| formula | symmetry | method | electron band mass [mₑ] |
|---|---|---|---|
| orthorhombic AgNa2Sb | Cmcm | r2SCAN+rVV10 | 0.40 |
| monoclinic NiB12H12 | C2/c | r2SCAN+rVV10 | 6.10 |
| tetragonal MoRb2IBr5 | I4mm | r2SCAN+U+rVV10 | 1.40 |
| triclinic MnH10As4O16 | P-1 | r2SCAN+U+rVV10 | 0.51 |
| triclinic KAgS2O8 | P-1 | r2SCAN | 11.00 |
| monoclinic GeTe2O6 | P2_1/c | r2SCAN | 1.70 |
| K2PuAl2Sb4 | C2/m | r2SCAN+rVV10 | 1.60 |
| orthorhombic V2Te2O9 | Fdd2 | r2SCAN | 8.50 |
| monoclinic NpCoCa2O6 | P2_1/c | r2SCAN+U | 9.00 |
| monoclinic PtGe2Te2S2 | C2/m | r2SCAN+rVV10 | 0.18 |
| monoclinic C16H14BrNO2 | P2_1 | r2SCAN+rVV10 | 5.00 |
| monoclinic PuCa2KBr8 | P2/m | r2SCAN+rVV10 | 33.00 |
| rhombohedral Lu4Ca3O9 | R3 | r2SCAN | 0.44 |
| orthorhombic MnCuCs2S4 | Fddd | r2SCAN+rVV10 | 1.30 |
| cubic Cr4MnMgSe8 | F-43m | r2SCAN | 0.66 |
| hexagonal Rb2SiF6 (rubidium hexafluorosilicate) | P6_3mc | r2SCAN | 0.52 |
| orthorhombic Bi2Sr2O5 | Pnma | r2SCAN | 0.56 |
| monoclinic Mn3CsO6 | C2 | r2SCAN+U | 2.80 |
| tetragonal CsBrO4 (cesium perbromate) | I4_1/amd | r2SCAN | 0.72 |
| tetragonal C6H8FNO2 | P4_1 | r2SCAN+rVV10 | 3.80 |
| trigonal CrCmPoO6 | P-31c | r2SCAN | 1.80 |
| BiGa2CrO6 | C2/c | r2SCAN+U | 2.70 |
| monoclinic C10H14N8O4S2 | P2_1/c | r2SCAN+rVV10 | 4.50 |
| Tl2ScIO8 | Cmmm | r2SCAN | 0.29 |
| BaCaMgBi2 | Cmc21 | r2SCAN+rVV10 | 0.30 |
| Na2InVBr6 | P1 | r2SCAN+U+rVV10 | 2.90 |
| orthorhombic Ag2DyTbTe4 | Cmm2 | r2SCAN+rVV10 | 0.50 |
| rhombohedral UFrCl6 | R-3m | r2SCAN+U | 9.20 |
| triclinic calcium arsenate fluoride apatite | - | r2SCAN | 0.51 |
| Cs4HSeCl | I4mm | r2SCAN+rVV10 | 0.45 |
| monoclinic C4H10Bi | P2_1/c | r2SCAN+rVV10 | 1.30 |
| orthorhombic ScLiSiO4 | Pnma | r2SCAN | 3.80 |